* Ge2CdBr6 in P-31m: LDA bulk modulus K 30 GPa
* orthorhombic Sn2PbCdS4 in Cmmm, #65: vdW-DF-cx bulk modulus K 64 GPa
* orthorhombic VRu in Imma, #74: r2SCAN bulk modulus K 265 GPa
* orthorhombic Re5Ga in Cmmm, #65: PBEsol bulk modulus K 323 GPa